Relaxed structures from a DFT study of the reaction SiH3N(CH3)2* → SiH2N(CH3)2* + H* on Si-terminated tetragonal MoSi2(112) precovered with 1.8 C6H6 per nm²

They can include metastable forms and reference structures, such as a clean host or a free molecule. Learned potentials proposed many of the starting structures, and made any amorphous part.

A slab (C18H18Mo32Si80), relaxed in rev-vdW-DF2 with the first 64 atoms held:
148
Lattice="12.8556 0 0 -0.0108 12.8556 0 0 0 25" pbc="T T F"
Si 0.033 0.033 6
Si 6.461 0.033 6
Si 3.244 3.247 6
Si 9.672 3.247 6
Si 0.028 6.461 6
Si 6.456 6.461 6
Si 3.239 9.675 6
Si 9.667 9.675 6
Si 4.03 0.817 6.673
Si 10.458 0.817 6.673
Si 0.814 4.031 6.673
Si 7.242 4.031 6.673
Si 4.025 7.245 6.673
Si 10.453 7.245 6.673
Si 0.808 10.459 6.673
Si 7.236 10.459 6.673
Mo 1.63 1.631 7.321
Mo 8.058 1.631 7.321
Mo 4.841 4.845 7.321
Mo 11.269 4.845 7.321
Mo 1.624 8.059 7.321
Mo 8.052 8.059 7.321
Mo 4.836 11.273 7.321
Mo 11.263 11.273 7.321
Si 5.657 2.445 7.968
Si 12.085 2.445 7.968
Si 2.44 5.659 7.968
Si 8.868 5.659 7.968
Si 5.652 8.873 7.968
Si 12.079 8.873 7.968
Si 2.435 12.087 7.968
Si 8.863 12.087 7.968
Si 0.015 0.015 8.641
Si 6.443 0.015 8.641
Si 3.226 3.229 8.641
Si 9.654 3.229 8.641
Si 0.01 6.443 8.641
Si 6.438 6.443 8.641
Si 3.221 9.657 8.641
Si 9.649 9.657 8.641
Mo 4.042 0.829 9.289
Mo 10.47 0.829 9.289
Mo 0.826 4.043 9.289
Mo 7.253 4.043 9.289
Mo 4.037 7.257 9.289
Mo 10.465 7.257 9.289
Mo 0.82 10.471 9.289
Mo 7.248 10.471 9.289
Si 1.642 1.643 9.937
Si 8.069 1.643 9.937
Si 4.853 4.857 9.937
Si 11.281 4.857 9.937
Si 1.636 8.071 9.937
Si 8.064 8.071 9.937
Si 4.847 11.285 9.937
Si 11.275 11.285 9.937
Si 5.639 2.427 10.609
Si 12.066 2.427 10.609
Si 2.422 5.641 10.609
Si 8.85 5.641 10.609
Si 5.633 8.855 10.609
Si 12.061 8.855 10.609
Si 2.417 12.069 10.609
Si 8.845 12.069 10.609
Mo 6.454 0.02 11.235
Mo 0.015 6.43 11.242
Mo 6.443 6.446 11.234
Mo 0.014 0.024 11.267
Mo 3.223 3.226 11.255
Mo 9.66 3.231 11.27
Mo 3.219 9.652 11.262
Mo 9.636 9.67 11.252
Si 0.805 4.03 11.844
Si 4.019 0.816 11.875
Si 10.465 0.796 11.851
Si 7.248 4.038 11.881
Si 10.442 7.233 11.888
Si 4.015 7.251 11.872
Si 0.809 10.459 11.859
Si 7.239 10.45 11.872
Si 8.053 1.659 12.7
Si 11.264 4.848 12.742
Si 4.851 4.867 12.75
Si 8.058 8.078 12.706
Si 4.843 11.287 12.747
Si 1.641 1.616 12.757
Si 1.629 8.063 12.777
Si 11.279 11.263 12.779
Mo 5.628 2.414 13.133
Mo 5.619 8.841 13.135
Mo 12.056 8.84 13.056
Mo 12.049 2.407 13.186
Mo 2.415 5.622 13.164
Mo 8.837 5.649 13.166
Mo 2.412 12.045 13.152
Mo 8.815 12.053 13.176
Si 6.499 0.099 13.815
Si 0.008 6.51 13.837
Si 6.518 6.537 13.823
Si 0.06 0.005 13.871
Si 3.295 3.204 13.864
Si 9.623 3.319 13.882
Si 3.256 9.664 13.878
Si 9.684 9.687 13.853
Si 10.254 0.906 14.295
Si 0.854 3.951 14.287
Si 0.777 10.291 14.434
Si 4.119 0.599 14.489
Si 6.957 4.154 14.488
Si 4.124 7.054 14.476
Si 10.45 7.343 14.526
Si 6.939 10.569 14.492
C 4.554 0.266 16.441
C 6.591 4.562 16.441
C 4.546 6.687 16.428
C 0.308 9.867 16.374
C 6.579 10.991 16.444
C 11.019 7.819 16.456
C 5.987 6.966 16.646
C 12.458 7.49 16.639
C 0.583 8.426 16.605
C 11.737 10.209 16.61
C 5.995 0.541 16.654
C 5.146 4.286 16.674
C 4.211 5.259 16.672
C 6.927 5.987 16.66
H 1.624 8.12 16.744
C 10.761 9.271 16.658
C 5.134 10.718 16.687
H 11.48 11.263 16.747
C 4.204 11.695 16.691
C 6.922 12.414 16.665
H 6.313 1.578 16.779
H 4.841 3.251 16.842
H 3.16 5.003 16.831
H 7.98 6.251 16.794
H 12.72 6.448 16.845
H 6.299 8.005 16.772
H 7.976 12.674 16.793
H 9.734 9.581 16.876
H 4.828 9.684 16.858
H 0.991 10.52 16.944
H 3.154 11.446 16.86
H 3.897 0.959 16.994
H 7.254 3.879 16.997
H 3.892 7.375 16.991
H 7.24 10.305 17.002
H 10.372 7.189 17.089
